r2SCAN run on Sc3Cu2Au (P4/mmm) finished: product of resistivity and electron mean free path along the least favourable axis = 15.8 ×10⁻¹⁶ Ω m²
r2SCAN+rVV10 shifted to the HSE06 gap run on PuBr2Cl3 (Cm) finished: calculated absorption onset energy minus bandgap = 0.03 eV, direct absorption onset at α = 10 μm⁻¹ = 1.60 eV, coefficient of direct absorption for 589 nm light = 17 per μm, ideal solar cell efficiency η (thickness L = 0.5 μm, direct absorption) = 31.9 %
r2SCAN+rVV10 run on Sc2Te3 (Fdd2) finished: stiffness matrix element C11 = 87.0 GPa, stiffness matrix element C12 = 25.6 GPa, stiffness matrix element C13 = 18.6 GPa, stiffness matrix element C22 = 71.6 GPa, stiffness matrix element C23 = 33.4 GPa, stiffness matrix element C33 = 36.7 GPa
r2SCAN run on CeRu3B2 (P6/mmm) finished: interband contribution to ε2 at 3 eV = 18, interband contribution to ε2 at 5 eV = 8.6
r2SCAN run on Cs2NaAuF6 (I4/mmm) finished: rate of change of the band gap with pressure = -61.5 meV/GPa, calculated ∂Eg/∂(ln V) = 1.89 eV, calculated change in the smallest direct energy gap per unit volumetric strain = 1.81 eV, bulk modulus (K) = 30.8 GPa
r2SCAN+U run on MgFe2(PO4)2(OH)2·8H2O (P-1) finished: Fe 3d orbital occupancy per atom = 5.6, VBM-referenced center of mass of the occupied Fe 3d partial DOS = -5.68 eV, H 1s orbital occupancy per atom = 0.3, VBM-referenced center of mass of the occupied H 1s partial DOS = -6.86 eV, P 3p orbital occupancy per atom = 1.0, VBM-referenced center of mass of the occupied P 3p partial DOS = -4.88 eV
r2SCAN run on Y2Al3Si2 (C2/m) finished: ⟨V_Bader⟩(Y) = 15.7 Å3, ⟨V_Bader⟩(Al) = 16.7 Å3, ⟨V_Bader⟩(Si) = 25.9 Å3
r2SCAN run on LaPt2Cu (R-3m) finished: free-carrier plasma frequency = 3.01 eV, square root of the mean-square Fermi velocity = 3.99 ×10⁵ m/s, electrical resistivity times electron MFP = 22.8 ×10⁻¹⁶ Ω m², minimum plasma energy ħω_p = 2.48 eV, ħω_p (max) = 3.85 eV, figure of merit ρλ along the optimal transport axis = 14.9 ×10⁻¹⁶ Ω m²